Calculated properties

In experiments on unstrained SrTiO3 (cubic perovskite, Pm-3m), the density is 5.118 g/cm³ (ceramic, X-ray (theoretical) density from measured unit cell volume, X-ray diffraction). Calculations on SrTiO3 in Amm2 (+0.8% uniaxial strain along [100]) with PBEsol yield an a-axis lattice constant of 3.924 angstrom, a unit-cell edge length b of 5.502 angstrom, a c of 5.505 angstrom, a crystallographic density D_x of 5.128 g/cm^3, an average distance from each atom to its closest neighbor of 2.079 angstrom and an average strain perpendicular to the loading direction of -0.217 %.